DFT results

Crystal; Method; Remark; Electrode work function (WF) after interface cleavage [eV]; W_sep (unrelaxed) [J m⁻²]
largely disordered LuTi/HfO2 interface, with 2 O/nm² at the interface; DFT-r2SCAN; a learned potential made the glass; 3.234; 4.345